Crystal	Space group	System	Theory	Remark	Principal ²⁵Mg hyperfine value (smallest in size) [MHz]	Principal ²⁵Mg hyperfine value (middle in size) [MHz]	Principal ²⁵Mg hyperfine value (largest in size) [MHz]
θ-Al2O3	C2/m	defect pair of F replacing O and Mg replacing Al, charge -1, spin 1/2, on the O site with 3 Al at a mean 1.83 Å and the Al site with 6 O at a mean 1.93 Å, about C1 symmetry, nucleus: Mg with 5 O at 1.97 to 2.16 Å and 1 F at 2.14 Å, part of the defect, 3.23 Å from the atom with the most spin	HSE06	this charge is never the stable one; the isotropic part lacks core polarization	-3.03	-3.07	-4.37